1. TlCu3S2 in Pbcn: r2SCAN's bands fitted to HSE06's (with spin-orbit coupling) HSE06+SOC band gap of the bands used 0.70 eV
2. Sn13Te10S3 in R3, temperature: 300, bands: hse06, carriers: holes, doping: 19: r2SCAN's bands fitted to HSE06's (with spin-orbit coupling) HSE06+SOC band gap of the bands used 0.30 eV
3. Tl2PbS2 in R-3m, temperature: 900, bands: hse06, carriers: holes, doping: 19: r2SCAN's bands fitted to HSE06's (with spin-orbit coupling) HSE06+SOC band gap of the bands used 0.26 eV
4. Tl2ZnSiTe4 in I-42m, temperature: 600, bands: hse06, carriers: electrons, doping: 19: r2SCAN's bands fitted to HSE06's (with spin-orbit coupling) HSE06+SOC band gap of the bands used 0.66 eV
5. full-Heusler Fe2TiGe, temperature: 300, bands: hse06, carriers: electrons, doping: 19: r2SCAN's bands fitted to HSE06's (with spin-orbit coupling) HSE06+SOC band gap of the bands used 1.74 eV
6. HgTe6 in C2: r2SCAN's bands fitted to HSE06's (with spin-orbit coupling) HSE06+SOC band gap of the bands used 0.91 eV
7. CuNbMoTe4 in Pbcm, temperature: 600, bands: hse06, carriers: holes, doping: 19: r2SCAN's bands fitted to HSE06's (with spin-orbit coupling) HSE06+SOC band gap of the bands used 0.57 eV
8. Cd4BeTe5 in I-4: r2SCAN's bands fitted to HSE06's (with spin-orbit coupling) HSE06+SOC band gap of the bands used 1.67 eV
9. CdZn3Sb8 in P21, temperature: 600, bands: hse06, carriers: electrons, doping: 19: r2SCAN's bands fitted to HSE06's (with spin-orbit coupling) HSE06+SOC band gap of the bands used 1.15 eV
10. MgAs4 in P41212, temperature: 300, bands: hse06, carriers: holes, doping: 19: r2SCAN's bands fitted to HSE06's (with spin-orbit coupling) HSE06+SOC band gap of the bands used 1.45 eV
11. kesterite copper zinc germanium sulfide: r2SCAN's bands fitted to HSE06's (with spin-orbit coupling) HSE06+SOC band gap of the bands used 1.91 eV
12. Ag2CdSnSe4 in I-4, temperature: 300, bands: hse06, carriers: holes, doping: 19: r2SCAN's bands fitted to HSE06's (with spin-orbit coupling) HSE06+SOC band gap of the bands used 0.83 eV